A surface Mo atom (bonded to 2 O and 10 Mo, and to C of the adsorbate; 1.2 Å below the adsorbate-free surface's top heavy atom) beside intact adsorbed CO on (110) surface of molybdenum with a 2×1 superstructure of oxygen in threefold hollows at half-monolayer coverage (adsorbed at an areal density of 0.89/nm²) was studied in r²SCAN on r²SCAN+rVV10 geometries, where its Bader charge of Mo (ground state) equals 0.69 e and its Bader charge of Mo (with the core hole, counting its charge) equals 0.22 e.